Crystal & Symmetry & expt. & Functional & Bulk modulus [GPa] \\
\hline
rock-salt YSb & Fm-3m & bulk modulus 58 GPa & DFT (PBEsol) & 66 \\